When adsorbed atomic Br on the (111) surface of Cu (Fm-3m) (unreconstructed, with the B step (close-packed, with a triangular microfacet), on the vicinal (332) surface with terraces 11.7 Å wide, one Br per 7.6 Å of step, with Br in the terrace's middle, in an fcc hollow, bonded to 3 Cu of the terrace) is calculated with GGA-PBEsol, the height above the unrelaxed terrace is 1.95 Å and the shortest Br-Cu distance is 2.46 Å.

We ran GGA-PBEsol on a foreign W atom on the (111) crystal face of Rh (No. 225) (vicinal (332) face without reconstruction, 12.3 Å terraces separated by close-packed B ledges (triangular microfacets), one W solute per 8.0 Å of ledge, replacing an outermost-layer Rh atom at the centre of the terrace) and found that its height above the unrelaxed terrace is -0.10 Å and its shortest W-Rh distance is 2.56 Å.